First-principles data

Y3Au4Zn2 (Amm2) by r2SCAN meta-GGA => magnetic moment 0.0 μB/atom
Sr3Fe2O5Br2 (I4/mmm, tetragonal) by HSE06+D3 => magnetic moment 0.0 μB/atom